First-principles data

We ran HSE06 ΔSCF on r²SCAN+rVV10 geometries on a C atom (in a molecule with no bond to the surface; bonded to 3 F and C) of intact adsorbed CF3COOH on am-SiO₂ with a surface OH concentration of 4.1 per nm² (at a coverage of 0.69/nm²) (remark: its lab check passed, but had no case like this; one small patch, and a learned potential made the glass; the surface is metastable, as it has a lower form) and found that its C 1s BE (vs. E_vac of the adsorbate-free surface, one-point calibration to experiment) is 298.52 eV.